Relaxed structures from a DFT study of C on N's site in Al7BN8 (Cm)

They can include metastable forms and reference structures, such as a clean host or a free molecule. Learned potentials proposed many of the starting structures, and made any amorphous part.

A periodic cell (Al105B15CN119, charge +5), relaxed in r2SCAN with forces of up to 0.15 eV/Å left:
240
Lattice="9.7746 -9.1373 5.2844 -9.7746 -9.1373 -5.2844 4.8652 -9.1373 -10.5552" pbc="T T T"
Al -4.973 -16.432 -13.405
N -1.827 -16.343 -13.387
Al 0.072 -22.89 -13.135
N -1.756 -19.817 -13.001
C -1.732 -17.368 -12.819
N 0.836 -21.371 -12.271
N 0.664 -18.256 -12.27
N -4.252 -15.211 -12.297
N 0.909 -15.059 -12.215
Al -2.463 -14.873 -12.192
B -1.797 -18.707 -12.054
N 2.981 -15.119 -10.66
N -1.92 -12.181 -10.682
N 2.986 -21.356 -10.648
N -1.833 -18.412 -10.62
Al -4.931 -15.209 -10.564
N -1.762 -15.237 -10.571
Al -0.027 -12.153 -10.551
N 3.141 -24.396 -10.503
Al 0.148 -21.353 -10.518
Al 0.144 -18.284 -10.493
N 3.128 -18.276 -10.523
Al 0.118 -15.196 -10.5
N 3.149 -12.142 -10.509
N 5.57 -25.868 -9.717
N -4.26 -16.723 -9.68
N -4.281 -13.739 -9.653
Al 2.431 -10.657 -9.679
Al 2.472 -22.903 -9.628
N 5.489 -22.817 -9.615
N 0.641 -19.802 -9.618
Al 2.528 -19.793 -9.616
N 5.49 -19.816 -9.633
Al 2.516 -16.756 -9.643
Al -2.371 -16.728 -9.646
N 0.626 -16.746 -9.642
N 5.468 -16.706 -9.638
Al -2.399 -13.721 -9.614
N 5.501 -13.702 -9.621
N 0.597 -13.65 -9.62
Al 2.48 -13.597 -9.57
N 0.585 -10.664 -9.637
N 5.525 -10.592 -9.58
Al 4.726 -11.013 -8.024
N 3.208 -7.973 -8.039
Al 4.929 -22.761 -7.851
Al 4.962 -19.754 -7.852
Al 9.83 -19.767 -7.858
Al 4.95 -16.764 -7.85
Al 9.836 -16.74 -7.86
Al -4.823 -13.687 -7.859
Al -4.799 -10.669 -7.862
Al 0.056 -10.651 -7.861
N 7.931 -22.58 -7.826
N 7.909 -19.886 -7.795
Al 0.079 -19.802 -7.836
N 3.051 -19.655 -7.791
N 3.036 -16.872 -7.807
N -1.841 -16.655 -7.84
Al 0.076 -16.741 -7.848
N 7.917 -16.62 -7.805
N 7.927 -13.873 -7.801
N -1.857 -13.848 -7.801
Al 4.965 -13.764 -7.841
Al 0.053 -13.723 -7.841
N 3.047 -13.598 -7.768
N 2.94 -10.907 -7.792
N -6.717 -10.796 -7.795
N -1.854 -10.549 -7.822
N 3.011 -22.948 -7.725
N 0.659 -21.309 -6.975
N 5.704 -21.289 -7.004
N 10.433 -21.265 -6.973
B 7.348 -21.222 -7.014
N 0.828 -18.268 -7.021
B 2.458 -18.255 -6.993
N 5.544 -18.259 -6.987
N 10.59 -18.259 -7.016
Al 7.379 -18.245 -6.974
B 7.353 -15.264 -6.998
N -4.063 -15.216 -7.024
B -2.437 -15.201 -6.988
N 0.655 -15.231 -6.998
Al 2.493 -15.249 -6.967
N 5.716 -15.246 -7.001
N 10.433 -15.246 -6.976
B -7.301 -12.162 -6.997
N -4.225 -12.185 -7.002
Al -2.389 -12.191 -6.989
N 0.796 -12.2 -7.009
B 2.407 -12.232 -6.987
N 5.556 -12.191 -6.977
Al 2.499 -9.25 -7.006
B -2.419 -9.211 -7.021
N -4.046 -9.143 -7.018
N 0.677 -9.14 -7.007
Al 2.487 -21.235 -6.944
Al 7.398 -12.316 -6.93
N 12.754 -18.307 -5.478
N -1.876 -9.218 -5.507
N 2.989 -18.263 -5.406
N -1.909 -15.236 -5.425
N 7.874 -15.245 -5.402
N -6.774 -12.162 -5.376
N 2.968 -12.185 -5.393
N 2.942 -6.025 -5.398
Al 0.135 -18.266 -5.26
Al 4.888 -18.262 -5.272
N 8.014 -18.266 -5.254
Al 9.875 -18.26 -5.264
Al -0.006 -15.238 -5.281
N 3.145 -15.232 -5.255
Al 9.768 -15.245 -5.267
Al -4.868 -12.188 -5.285
N -1.757 -12.218 -5.269
Al 0.106 -12.209 -5.263
Al 4.855 -12.212 -5.261
Al 0.01 -9.165 -5.309
Al -4.698 -9.117 -5.25
N 3.137 -21.303 -5.235
Al 5.013 -21.297 -5.242
Al 5.018 -15.242 -5.245
N 8.037 -12.224 -5.227
N -6.591 -9.125 -5.242
N 3.068 -9.144 -5.249
Al 0.108 -6.062 -5.228
Al 4.811 -9.156 -4.872
Al -2.276 -7.669 -4.572
N 0.63 -19.809 -4.356
Al 2.507 -19.799 -4.36
N 5.499 -19.762 -4.353
Al 7.374 -19.752 -4.371
Al -2.389 -16.783 -4.377
Al 7.394 -16.782 -4.35
Al 12.254 -16.813 -4.437
N 0.627 -16.725 -4.364
Al 2.507 -16.719 -4.365
Al 2.487 -13.751 -4.379
N -4.273 -13.684 -4.357
Al -2.39 -13.699 -4.368
N 0.612 -13.739 -4.368
N 5.512 -13.683 -4.36
N -4.238 -10.68 -4.369
Al -2.349 -10.725 -4.393
N 0.58 -10.653 -4.361
Al -7.225 -10.626 -4.362
N -4.176 -7.56 -4.376
N 0.566 -7.64 -4.382
Al 2.415 -7.616 -4.373
N 5.515 -16.777 -4.349
N 10.402 -16.732 -4.343
N 10.383 -13.754 -4.329
Al 7.388 -13.72 -4.348
Al 7.397 -10.799 -4.275
Al 2.437 -10.671 -4.35
N 5.515 -10.709 -4.347
N 0.595 -4.522 -4.327
Al 2.474 -4.465 -4.299
N -1.893 -7.86 -2.735
Al 0.096 -16.764 -2.594
Al 4.988 -16.741 -2.578
Al 9.883 -16.749 -2.569
N 3.052 -13.821 -2.554
Al 0.081 -13.697 -2.6
Al 4.97 -13.725 -2.584
Al 9.819 -13.655 -2.574
Al -4.632 -10.715 -2.592
Al 0.085 -10.704 -2.579
Al -0.001 -7.653 -2.605
N 3.043 -7.719 -2.567
Al -3.803 -7.515 -2.586
N -1.821 -16.876 -2.535
N 7.973 -16.844 -2.522
N 3.067 -16.627 -2.516
N -1.831 -13.626 -2.513
N 7.926 -13.565 -2.507
N -1.842 -10.926 -2.52
N 7.934 -10.803 -2.483
Al 4.953 -10.679 -2.522
N 3.04 -10.531 -2.536
Al 4.958 -7.591 -2.545
Al 0.095 -4.561 -2.548
N 3.033 -4.434 -2.492
N -1.836 -4.622 -2.437
N 0.855 -15.215 -1.768
B 2.496 -15.164 -1.785
N 0.697 -18.27 -1.702
Al 2.536 -18.294 -1.731
Al -2.372 -15.259 -1.697
N 5.572 -15.225 -1.72
Al 7.404 -15.216 -1.72
N 10.632 -15.157 -1.689
B -2.391 -12.272 -1.729
N 0.674 -12.2 -1.71
Al 2.511 -12.186 -1.714
N 5.716 -12.195 -1.726
B 7.352 -12.198 -1.692
Al -2.285 -9.342 -1.688
N 0.814 -9.148 -1.749
B 2.444 -9.145 -1.719
N 5.541 -9.13 -1.737
Al 7.391 -9.138 -1.7
N 0.614 -6.126 -1.741
Al 2.474 -6.101 -1.712
N 0.845 -3.023 -1.727
Al -2.372 -2.925 -1.681
B 12.09 -14.83 -1.491
B -2.479 -5.591 -1.453
N 3.049 -15.117 -0.211
Al 0.133 -15.167 -0.055
N 7.868 -12.185 -0.1
N 2.974 -9.117 -0.145
Al -0.006 -18.263 -0.01
Al 4.951 -15.201 -0.001
N 8.035 -15.201 0.021
Al 0.011 -12.175 0.002
Al 5.029 -12.167 0.029
Al 9.762 -12.159 0.023
N 3.153 -12.146 0.006
Al 0.158 -9.129 0.023
Al 4.881 -9.122 -0.004
N 8.031 -9.129 0.014
Al 0.031 -6.063 0.001
N 3.128 -6.088 0.004
Al 5.01 -6.088 0.023
Al 0.166 -3.034 0.003
Al 2.495 -16.669 0.536
N 5.521 -13.712 0.942
Al 7.391 -13.724 0.935
Al 2.513 -13.618 0.881
Al 2.507 -10.666 0.905
N 5.5 -10.616 0.918
Al 7.383 -10.612 0.902
Al 2.497 -7.57 0.91
N 5.501 -7.632 0.914
Al 2.525 -4.602 0.913
Al 4.973 -13.603 2.689
Al 9.864 -10.627 2.694
N 7.951 -10.505 2.729
B 7.37 -9.131 3.53

A periodic cell (Al105B15CN119, charge +4, atomic moments summing to 0.7 μB), relaxed in r2SCAN with forces of up to 0.13 eV/Å left:
240
Lattice="9.7746 -9.1373 5.2844 -9.7746 -9.1373 -5.2844 4.8652 -9.1373 -10.5552" pbc="T T T"
Al -4.848 -16.647 -13.254
N -1.896 -16.589 -13.233
Al 0.084 -22.869 -13.126
Al 0.073 -13.641 -13.134
N -1.768 -19.819 -12.986
C -2.732 -17.517 -12.721
N 0.842 -21.344 -12.26
N 0.606 -18.244 -12.272
N -4.286 -15.18 -12.296
N 0.812 -15.179 -12.287
Al -2.455 -14.993 -12.254
B -2.065 -18.703 -12.043
N 2.992 -21.314 -10.652
N 2.975 -15.207 -10.681
N -1.902 -12.159 -10.671
N -1.841 -18.406 -10.59
Al -4.879 -15.166 -10.555
N -1.766 -15.224 -10.576
Al -0.01 -12.156 -10.553
N 3.153 -24.333 -10.54
Al 0.156 -21.333 -10.507
Al 0.09 -18.284 -10.502
N 3.116 -18.252 -10.533
Al 0.129 -15.199 -10.537
N 3.156 -12.176 -10.533
N 5.485 -25.867 -9.718
N -4.247 -16.688 -9.656
Al 2.457 -10.688 -9.703
Al 2.499 -22.862 -9.625
N 5.486 -22.783 -9.621
N 0.64 -19.786 -9.609
Al 2.522 -19.754 -9.631
N 5.494 -19.79 -9.631
Al 2.5 -16.756 -9.636
Al -2.354 -16.713 -9.645
N 0.606 -16.749 -9.635
N 5.491 -16.704 -9.626
N -4.256 -13.702 -9.632
Al -2.375 -13.711 -9.629
N 0.606 -13.657 -9.634
Al 2.49 -13.664 -9.642
N 5.503 -13.707 -9.614
N 0.608 -10.658 -9.627
N 5.524 -10.606 -9.604
Al 4.786 -11.02 -8.026
N 3.071 -7.874 -8.017
Al 9.847 -19.779 -7.851
Al 9.857 -16.733 -7.851
Al 0.07 -13.703 -7.853
Al -4.808 -10.664 -7.855
Al 0.064 -10.604 -7.852
Al 4.956 -22.764 -7.848
N 7.924 -22.61 -7.812
N 7.925 -19.889 -7.794
Al 0.087 -19.777 -7.831
Al 4.973 -19.743 -7.85
N 3.059 -19.617 -7.795
N 3.042 -16.862 -7.794
Al 4.96 -16.761 -7.846
Al 0.076 -16.72 -7.848
N -1.839 -16.627 -7.822
N 7.933 -16.617 -7.79
N 7.938 -13.878 -7.786
N -1.842 -13.824 -7.797
Al 4.965 -13.767 -7.84
Al -4.795 -13.664 -7.846
N 3.046 -13.6 -7.792
N 2.993 -10.917 -7.815
N -6.717 -10.769 -7.784
N -1.842 -10.521 -7.781
N 3.042 -22.879 -7.711
N 0.671 -21.28 -6.97
N 5.716 -21.272 -7.001
N 10.439 -21.286 -6.978
B 7.357 -21.24 -7.009
N 5.56 -18.252 -6.973
Al 7.398 -18.254 -6.969
N 10.604 -18.261 -7.005
N 0.832 -18.244 -7.012
B 2.466 -18.23 -6.998
B 7.367 -15.266 -7
N -4.049 -15.198 -7.011
B -2.423 -15.19 -6.984
N 0.661 -15.211 -6.994
Al 2.497 -15.235 -6.969
N 5.727 -15.244 -6.989
N 10.443 -15.229 -6.969
B -7.295 -12.152 -6.99
N -4.214 -12.162 -6.982
Al -2.376 -12.172 -6.976
N 0.813 -12.17 -7.013
B 2.426 -12.239 -6.997
N 5.571 -12.207 -6.963
Al 2.576 -9.324 -6.974
B -2.454 -9.163 -6.976
N -4.096 -9.134 -6.995
N 0.725 -9.106 -6.976
Al 2.502 -21.184 -6.936
Al 7.416 -12.317 -6.918
N 12.791 -18.334 -5.496
N 2.992 -18.241 -5.393
N -1.9 -15.21 -5.412
N 7.897 -15.248 -5.37
N -6.778 -12.156 -5.369
N 2.981 -12.167 -5.394
N -1.909 -9.128 -5.392
N 2.997 -5.972 -5.372
Al 4.886 -18.258 -5.266
Al 0.14 -18.246 -5.254
Al 0 -15.208 -5.279
N 3.145 -15.209 -5.25
Al -4.873 -12.172 -5.27
N -1.751 -12.168 -5.251
Al 0.117 -12.167 -5.259
Al 4.869 -12.2 -5.252
Al -0.014 -9.1 -5.29
N 3.152 -21.267 -5.224
Al 5.034 -21.278 -5.24
N 8.046 -18.262 -5.244
Al 9.911 -18.246 -5.239
Al 5.015 -15.225 -5.241
Al 9.796 -15.228 -5.248
N 8.045 -12.229 -5.207
N -6.637 -9.103 -5.22
Al -4.751 -9.116 -5.239
N 3.131 -9.122 -5.24
Al 0.11 -6.046 -5.207
Al 4.894 -9.129 -4.915
Al 12.376 -16.794 -4.552
Al -7.311 -7.527 -4.576
N 0.633 -19.792 -4.358
Al -2.374 -16.766 -4.372
Al 7.374 -16.793 -4.387
N 0.627 -16.7 -4.363
Al 2.504 -16.697 -4.361
N 10.486 -16.706 -4.35
Al -2.38 -13.66 -4.366
N 0.617 -13.707 -4.366
Al 2.489 -13.728 -4.369
Al -2.376 -10.681 -4.365
N 0.595 -10.604 -4.363
N -4.27 -7.556 -4.366
Al -2.378 -7.572 -4.369
N 0.612 -7.606 -4.362
Al 2.466 -7.584 -4.364
Al 2.508 -19.774 -4.346
N 5.516 -19.743 -4.337
Al 7.393 -19.744 -4.348
N 5.502 -16.763 -4.343
N -4.261 -13.664 -4.348
N 5.518 -13.676 -4.346
Al 7.396 -13.72 -4.331
N 10.408 -13.735 -4.316
Al 7.414 -10.79 -4.264
N -4.27 -10.666 -4.347
N 5.53 -10.7 -4.341
Al -7.224 -10.621 -4.34
Al 2.454 -10.641 -4.337
N 0.622 -4.502 -4.33
Al 2.497 -4.429 -4.277
Al 0.099 -16.74 -2.591
Al 4.957 -16.728 -2.571
Al 10.792 -16.663 -2.553
Al 0.081 -13.662 -2.595
Al 4.965 -13.705 -2.574
Al 9.837 -13.629 -2.565
Al -4.684 -10.694 -2.561
Al 0.064 -10.646 -2.577
N 3.065 -7.69 -2.553
Al -4.715 -7.555 -2.591
Al 0.073 -7.58 -2.571
Al 0.078 -4.556 -2.56
N -1.818 -16.86 -2.531
N 7.684 -16.946 -2.479
N 3.053 -16.605 -2.514
N 3.05 -13.805 -2.536
N -1.829 -13.555 -2.518
N 7.945 -13.591 -2.497
N -1.861 -10.767 -2.508
N 7.941 -10.796 -2.468
Al 4.964 -10.659 -2.521
N 3.054 -10.514 -2.528
Al 4.976 -7.574 -2.539
N -1.85 -7.478 -2.527
N -1.837 -4.685 -2.509
N 3.062 -4.4 -2.478
N 0.844 -15.189 -1.762
B 2.475 -15.162 -1.757
N 0.698 -18.259 -1.73
Al 2.532 -18.264 -1.705
Al -2.36 -15.207 -1.722
N 5.56 -15.215 -1.714
Al 7.394 -15.201 -1.67
B -2.403 -12.195 -1.705
N 0.668 -12.154 -1.721
Al 2.505 -12.162 -1.707
N 5.725 -12.181 -1.719
B 7.357 -12.169 -1.668
Al -2.375 -9.111 -1.702
N 0.834 -9.113 -1.739
B 2.454 -9.124 -1.705
N 5.555 -9.117 -1.729
Al 7.402 -9.119 -1.692
N 0.671 -6.07 -1.71
Al 2.512 -6.063 -1.694
B -2.409 -6.037 -1.706
Al -2.364 -3.025 -1.71
N 0.847 -3.016 -1.736
N 10.716 -15.058 -1.634
B 12.177 -14.707 -1.433
N 3.006 -15.138 -0.177
N 7.876 -12.174 -0.107
N 2.993 -9.108 -0.139
Al 0.032 -18.273 -0.038
Al 0.144 -15.155 -0.028
Al 4.902 -15.187 -0.003
N 8.033 -15.21 0.038
Al 5.022 -12.16 0.036
Al 0.018 -12.145 -0.002
N 3.149 -12.14 0.012
Al 9.774 -12.145 0.026
Al 0.139 -9.109 0.022
Al 4.896 -9.112 0.004
N 8.037 -9.119 0.023
Al 0.013 -6.074 0.008
N 3.154 -6.077 0.024
Al 5.031 -6.073 0.037
Al 0.168 -3.051 -0.009
N 5.51 -13.707 0.932
Al 7.388 -13.715 0.932
Al 2.508 -13.613 0.901
Al 2.512 -10.654 0.91
N 5.509 -10.611 0.92
Al 7.39 -10.607 0.906
Al 2.512 -7.564 0.916
N 5.518 -7.623 0.922
Al 2.527 -4.597 0.924
Al 9.861 -10.624 2.691
N 7.947 -10.535 2.731
B 7.38 -9.156 3.523

A periodic cell (Al42B6CN47, charge -1), relaxed in r2SCAN with forces of up to 0.27 eV/Å left:
96
Lattice="9.7657 0 0.0055 4.8829 -9.1373 0.0027 -0.0177 0 -10.5579" pbc="T T T"
Al 4.883 -9.135 -10.533
N 8.005 -9.134 -10.526
Al 9.884 -9.135 -10.529
Al 5.003 -6.075 -10.538
N 12.891 -6.078 -10.536
N 8.008 -3.051 -10.54
Al 9.886 -3.057 -10.537
N 5.486 -7.611 -9.654
N 10.369 -1.521 -9.652
Al 7.365 -7.641 -9.629
N 10.385 -7.588 -9.646
Al 12.262 -7.573 -9.642
Al 2.487 -4.594 -9.643
N 10.372 -4.602 -9.636
N 5.489 -4.529 -9.638
Al 7.37 -4.536 -9.641
Al 7.379 -1.557 -9.646
Al 2.482 -1.491 -9.631
N 5.501 -1.544 -9.647
Al 4.944 -7.598 -7.85
Al 9.864 -7.624 -7.859
Al 4.949 -4.566 -7.858
Al 9.832 -4.566 -7.856
Al 4.978 -1.507 -7.86
N 7.968 -7.705 -7.816
N 12.781 -7.456 -7.802
N 3.034 -4.688 -7.804
N 7.916 -4.441 -7.801
N 7.897 -1.673 -7.805
Al 9.826 -1.533 -7.848
N 3.083 -1.424 -7.818
C 5.703 -9.134 -7.013
N 10.455 -9.134 -6.992
Al 12.307 -9.134 -6.977
N 5.542 -6.06 -7
Al 7.38 -6.098 -6.989
N 10.589 -6.088 -7.009
B 12.215 -6.09 -7.007
N 10.424 -3.07 -6.998
Al 2.498 -3.033 -6.99
N 5.706 -3.042 -7.011
B 7.332 -3.04 -7.011
B 2.433 -0.002 -6.995
N 7.905 -9.136 -5.372
N 12.751 -6.087 -5.393
N 7.868 -3.043 -5.396
Al 9.788 -9.136 -5.276
Al 4.888 -6.105 -5.284
N 8.012 -6.093 -5.255
Al 9.891 -6.09 -5.257
N 3.129 -3.04 -5.256
Al 5.008 -3.044 -5.26
Al 9.77 -3.031 -5.282
Al 0.111 -0.004 -5.255
N 12.871 -9.13 -5.227
Al 7.372 -7.592 -4.37
Al 12.263 -7.636 -4.354
N 5.497 -4.592 -4.363
Al 7.379 -4.599 -4.374
Al 2.496 -4.533 -4.376
N 10.379 -4.541 -4.36
Al 2.492 -1.541 -4.37
N 5.504 -1.504 -4.352
Al 7.382 -1.492 -4.358
N 5.492 -7.585 -4.325
N 10.385 -7.63 -4.349
N 10.376 -1.554 -4.321
Al 4.962 -7.623 -2.561
Al 9.841 -7.6 -2.578
Al 4.963 -4.555 -2.588
Al 9.845 -4.578 -2.584
Al 4.96 -1.532 -2.581
Al 9.846 -1.511 -2.558
N 12.809 -7.737 -2.503
N 7.926 -7.485 -2.515
N 7.928 -4.691 -2.525
N 3.045 -4.441 -2.527
N 3.044 -1.648 -2.517
N 7.928 -1.394 -2.507
N 5.549 -9.135 -1.7
Al 7.388 -9.135 -1.695
N 10.592 -9.134 -1.731
B 12.228 -9.134 -1.707
N 5.714 -6.078 -1.734
B 7.343 -6.089 -1.716
N 10.43 -6.088 -1.715
Al 12.27 -6.085 -1.699
N 10.597 -3.054 -1.731
B 2.461 -3.043 -1.718
N 5.548 -3.044 -1.718
Al 7.388 -3.046 -1.704
N 12.762 -9.134 -0.113
N 7.872 -6.088 -0.124
N 2.99 -3.044 -0.127
Al 9.769 -6.095 0.002
Al 4.887 -3.037 -0.001

A periodic cell (Al42B6CN47, charge +3), relaxed in r2SCAN with forces of up to 0.32 eV/Å left:
96
Lattice="9.7657 0 0.0055 4.8829 -9.1373 0.0027 -0.0177 0 -10.5579" pbc="T T T"
N 7.995 -3.072 -10.55
Al 5.012 -6.099 -10.526
N 12.905 -6.086 -10.534
Al 4.853 -3.066 -10.547
N 3.107 -0.022 -10.485
Al 4.987 -0.023 -10.518
Al 7.385 -1.485 -9.874
Al 2.349 -1.525 -9.817
Al 12.241 -7.576 -9.689
Al 2.464 -4.61 -9.662
N 10.287 -1.562 -9.723
N 5.504 -7.69 -9.592
Al 7.394 -7.652 -9.598
N 10.369 -7.613 -9.627
N 5.478 -4.556 -9.608
N 10.344 -4.622 -9.636
Al 7.346 -4.541 -9.635
N 5.494 -1.579 -9.647
Al 9.562 -1.72 -8.026
N 7.782 -1.316 -8.047
Al 4.879 -7.496 -7.897
Al 4.909 -4.596 -7.858
Al 9.817 -4.641 -7.865
Al 5.869 -1.596 -7.86
Al 9.909 -7.633 -7.846
N 12.787 -7.373 -7.802
N 3.01 -4.63 -7.811
N 8.007 -7.67 -7.718
N 7.897 -4.483 -7.731
N 2.213 -0.891 -7.5
C 1.005 -0.36 -7.21
Al 12.306 -8.969 -6.983
N 5.542 -6.106 -6.972
N 10.607 -6.101 -6.991
B 12.212 -6.053 -6.971
N 10.299 -3.092 -7.036
N 5.562 -0.025 -6.97
Al 7.38 -6.109 -6.91
N 5.782 -3.19 -6.928
Al 2.347 -3.108 -6.949
B 7.66 -8.835 -6.79
B 7.256 -3.5 -6.734
N 12.759 -6.058 -5.403
N 7.858 -3.112 -5.381
N 12.932 -9.119 -5.277
N 7.95 -9.03 -5.313
Al 9.755 -3.067 -5.279
N 3.12 -2.987 -5.31
Al 5.004 -9.1 -5.177
Al 9.842 -9.123 -5.232
Al 4.88 -6.072 -5.248
N 8.025 -6.074 -5.206
Al 9.906 -6.086 -5.234
Al 4.987 -3.041 -5.22
Al 12.278 -7.609 -4.356
Al 2.501 -4.513 -4.365
N 10.395 -4.532 -4.362
Al 2.522 -1.512 -4.361
N 5.51 -1.504 -4.352
Al 7.38 -1.494 -4.378
N 10.404 -1.536 -4.415
N 5.526 -7.568 -4.348
N 10.414 -7.621 -4.337
Al 7.408 -7.528 -4.271
N 5.484 -4.585 -4.327
Al 7.363 -4.634 -4.276
Al 4.959 -7.617 -2.563
Al 9.866 -7.602 -2.555
Al 9.85 -4.596 -2.586
Al 4.972 -1.534 -2.564
Al 9.848 -1.511 -2.595
N 7.938 -1.416 -2.557
N 12.815 -7.723 -2.544
N 7.946 -7.476 -2.46
N 7.934 -4.72 -2.483
Al 4.953 -4.557 -2.547
N 3.042 -4.42 -2.531
N 3.046 -1.643 -2.527
B 12.231 -9.091 -1.752
B 2.45 -3.057 -1.773
N 10.601 -3.051 -1.782
Al 7.4 -9.129 -1.696
N 5.717 -6.099 -1.714
B 7.348 -6.105 -1.679
N 10.442 -6.088 -1.701
Al 12.278 -6.079 -1.706
Al 7.382 -3.066 -1.723
N 5.545 -3.046 -1.699
N 0.681 -0.001 -1.738
N 5.709 0.001 -1.729
N 12.761 -9.08 -0.225
N 7.858 -6.109 -0.07
N 2.972 -3.065 -0.119
Al 9.875 -3.118 -0.052
Al 9.758 -6.118 0
Al 9.758 -0.006 -0.037

A periodic cell (Al42B6CN47, charge +5), relaxed in r2SCAN with forces of up to 0.20 eV/Å left:
96
Lattice="9.7657 0 0.0055 4.8829 -9.1373 0.0027 -0.0177 0 -10.5579" pbc="T T T"
Al 5.028 -6.084 -10.522
N 12.911 -6.12 -10.484
Al 4.853 -3.068 -10.548
N 8.037 -3.054 -10.513
Al 9.91 -3.063 -10.546
Al 7.523 -7.64 -9.858
Al 12.156 -7.648 -9.893
N 5.639 -7.652 -9.697
Al 7.317 -1.582 -9.713
Al 2.498 -1.486 -9.651
N 10.325 -7.592 -9.62
Al 2.489 -4.613 -9.62
N 5.478 -4.552 -9.594
N 10.388 -4.588 -9.598
Al 7.366 -4.534 -9.641
N 5.47 -1.56 -9.631
N 10.371 -1.473 -9.595
N 12.867 -8.035 -8.078
Al 9.602 -1.827 -8.018
Al 5.921 -7.534 -7.938
Al 9.842 -4.551 -7.851
Al 4.984 -1.567 -7.874
N 7.823 -7.784 -7.751
Al 9.917 -7.58 -7.834
Al 4.934 -4.598 -7.834
N 7.944 -4.435 -7.788
N 7.794 -1.781 -7.795
N 3.057 -1.331 -7.759
C 13.935 -8.385 -7.689
N 2.995 -4.678 -7.705
N 10.365 -9.135 -6.972
N 5.614 -6.083 -6.96
N 5.674 -3.081 -6.984
B 7.295 -3.117 -6.974
N 10.414 -3.008 -6.967
N 10.618 -6.039 -6.945
Al 7.459 -5.931 -6.852
Al 2.489 -2.965 -6.929
B 3 -0.05 -6.946
Al 7.245 -0.329 -6.838
B 12.087 -5.654 -6.723
N 7.879 -9.131 -5.439
N 12.726 -6.032 -5.397
N 7.844 -3.053 -5.385
Al 4.878 -6.067 -5.264
Al 9.798 -9.13 -5.191
N 8.044 -6.071 -5.181
Al 9.891 -6.064 -5.159
Al 4.996 -3.057 -5.223
N 3.127 -3.025 -5.235
Al 9.739 -3.046 -5.239
N 7.943 -0.011 -5.213
Al 14.589 -9.132 -4.868
N 5.5 -7.571 -4.363
Al 7.391 -7.562 -4.335
N 10.368 -7.625 -4.326
Al 12.216 -7.601 -4.325
N 5.488 -4.598 -4.334
Al 7.364 -4.587 -4.301
Al 2.499 -4.467 -4.276
N 10.396 -4.514 -4.322
Al 2.506 -1.56 -4.336
Al 7.336 -1.554 -4.282
N 5.481 -1.505 -4.337
N 10.387 -1.545 -4.342
N 12.829 -7.727 -2.527
Al 4.975 -7.591 -2.53
Al 9.844 -7.603 -2.536
N 7.928 -7.498 -2.511
N 7.933 -4.699 -2.496
Al 9.846 -4.582 -2.547
Al 4.971 -4.546 -2.548
N 3.061 -4.422 -2.472
N 3.042 -1.662 -2.517
Al 4.953 -1.545 -2.545
Al 9.851 -1.54 -2.522
N 7.941 -1.411 -2.51
N 5.729 -6.076 -1.716
B 7.354 -6.062 -1.729
N 10.461 -6.092 -1.695
Al 12.297 -6.07 -1.697
B 2.466 -3.052 -1.702
Al 7.396 -3.063 -1.678
N 10.614 -3.051 -1.716
N 5.561 -3.043 -1.686
N 0.671 0 -1.728
Al 2.509 -0.023 -1.733
N 5.734 -0.004 -1.736
B 7.353 -0.037 -1.749
N 7.882 -0.044 -0.169
N 7.911 -6.047 -0.141
N 2.977 -3.056 -0.069
Al 4.905 -9.136 -0.02
Al 9.786 -6.046 -0.004
N 3.176 -0.052 -0.019
Al 5.02 -0.042 -0.004
